Computed values

SevenNet-0+D3(BJ) (machine-learned potential) gives In3GaTeSe3 [No. 8] (remark: without LO-TO splitting) a top zone-centre optical mode of 240 cm⁻¹.
LDA predicts that CdMgMoWO8 [No. 3] has a computed bandgap of 2.61 eV.
r2SCAN gives the (111) surface of Cs2SnI6 [Fm-3m] (13.3 Å film) (remark: doubtful: it includes the strain energy of another functional's geometry) a surface energy of 0.06 J/m2.
PBE+D3(BJ) predicts that MoReS4 [No. 12] has a volume of 17.0 A^3/atom.
HSE06@PBE predicts that a 2D sheet of MoTe2 has a computed largest spacing between adjacent energy levels near the Fermi level of 1.703 eV and a computed occupied-unoccupied gap of 1.703 eV.
r2SCAN predicts that Pb substituting for As in Pd5CdAs [P4/mmm] (1 in 4) (remark: doubtful) has a substitutional energy of 1.69 eV.
r2SCAN predicts that the PdPtF6 (11-20) surface [No. 148] (5.3 Å film) has a WF of 8.06 eV.
PBEsol gives VCo2NiSi2 [No. 11] a ΔE_f of -0.55 eV atom⁻¹.
LDA predicts that the Ni2GeSi (100) surface [No. 4] (13.8 Å film) has a WF of 4.64 eV.
optB88-vdW predicts that a neutral Ca vacancy (10-fold site) in Ca3In2As4 [Pnnm] (36-atom cell) (remark: doubtful) has a total magnetization of the cell of 0.171 Bohr magnetons and a maximum site-projected spin moment of 0.025 Bohr magnetons.
r2SCAN predicts that a neutral O vacancy (site 2 of 2) in SrCaTi2O6 [I-42m] (40-atom cell) (remark: doubtful: the moment doesn't fit the electron count, so bands are partly filled on this k-mesh) has a total magnetization of the cell of 1.778 Bohr magnetons and a maximum site-projected spin moment of 0.190 Bohr magnetons.
PBE predicts that GeSiN2O [P21] has a computed bandgap of 3.64 eV.